{"formula": "monoclinic HfO2", "sg": "P21/c", "case": "interstitial Ti, charge -1, spin 1/2, about C1 symmetry", "xc": "PBEsol on HSE06 geometries", "net spin on all the Hf atoms [electrons]": 0.32, "net spin on all the O atoms [electrons]": 0.23, "net spin on all the Ti atoms [electrons]": 0.45}